Calculated properties

We ran MACE-MPA-0 (machine-learned potential) on Al6 Co1 Ni1 Rh4 [C2/m, no. 12] and found that its formation energy per atom is -0.93 eV/atom.

When Hf2TlC MAX phase is calculated with DFT-PBEsol, the formation energy per atom is -0.72 eV/atom.

We ran DFT (r2SCAN) on Al3 Hf1 Ni1 Pt2 Zr2 [Imm2, no. 44] and found that its formation energy per atom is -0.99 eV/atom.

When Nb2Mn4GeSi [P4/mmm] is calculated with BEEF-vdW, the formation energy per atom is -0.18 eV/atom.

When Ga2 Mn1 Pd1 [P4/mmm, no. 123] is calculated with MS-B86bl (remark: not the ground state; doubtful: it includes the strain energy of another functional's geometry), the formation energy per atom is -0.42 eV/atom.

We ran DFT-PBEsol on Pd2 Si2 Ti1 Zr1 [P-4m2, no. 115] and found that its formation energy per atom is -0.75 eV/atom.

When Cl6 In2 Pb1 Zn1 [R-3, no. 148] is calculated with MACE-MPA-0 (machine-learned potential), the formation energy per atom is -1.09 eV/atom.

We ran DFT-PBEsol on HfZrSbAs [P-3m1] and found that its formation energy per atom is -0.95 eV/atom.

When Mo2VSi2 [P4/mbm] is calculated with DFT (r2SCAN), the formation energy per atom is -0.35 eV/atom.

We ran SevenNet-0 (machine-learned potential) on Cu1 Ir2 Zr3 [P4/mmm, no. 123] and found that its formation energy per atom is -0.57 eV/atom.

When C14H4Cl6N4 [P-1, no. 2] is calculated with rVV10, the formation energy per atom is -0.08 eV/atom.

We ran SevenNet-0 (machine-learned potential) on Al1 Co1 Fe1 Ga1 Hf2 Ni2 [Pmm2, no. 25] and found that its formation energy per atom is -0.55 eV/atom.

We ran hybrid DFT (HSE06) on Ag2 F6 Mn1 [C2/m, no. 12] (remark: doubtful: it includes the strain energy of another functional's geometry) and found that its formation energy per atom is -1.90 eV/atom.

When Sb1 Se2 [P-3m1, no. 164] is calculated with revTPSS (remark: doubtful: it includes the strain energy of another functional's geometry), the formation energy per atom is -0.19 eV/atom.

When Hg1 I4 Nb1 [C2/m, no. 12] is calculated with r2SCAN+D3(BJ), the formation energy per atom is -0.61 eV/atom.

When S1 Se1 Sn4 Te2 [C2/m, no. 12] is calculated with LAK (remark: doubtful: it includes the strain energy of another functional's geometry), the formation energy per atom is -0.20 eV/atom.

We ran hybrid DFT (HSE06) on Cd2 Mg1 Te6 Zn3 [P3m1, no. 156] and found that its formation energy per atom is -0.65 eV/atom.

We ran PET-MAD-S 1.6 (machine-learned potential) on Re2 S2 Se1 Te1 [Imm2, no. 44] and found that its formation energy per atom is -0.53 eV/atom.

We ran DFT-PBEsol on Co3 Ga6 Ni2 Rh1 [I4/mmm, no. 139] and found that its formation energy per atom is -0.39 eV/atom.

When Mg3 Pb3 Se2 Te4 [Cm, no. 8] is calculated with DFT (r2SCAN) (remark: doubtful: it includes the strain energy of another functional's geometry), the formation energy per atom is -0.74 eV/atom.

When O1 P1 Se1 [I4/mmm, no. 139] is calculated with DFT (r2SCAN), the formation energy per atom is -0.03 eV/atom.

When Au2 Rh6 Ta1 [Immm, no. 71] is calculated with SOGGA, the formation energy per atom is -0.17 eV/atom.

When Al1 B3 N1 P3 [Amm2, no. 38] is calculated with r2SCAN+rVV10 (remark: doubtful: it includes the strain energy of another functional's geometry), the formation energy per atom is -0.54 eV/atom.

When As2 Au1 Si4 [C2/m, no. 12] is calculated with mBEEF (remark: doubtful: it includes the strain energy of another functional's geometry), the formation energy per atom is 0.21 eV/atom.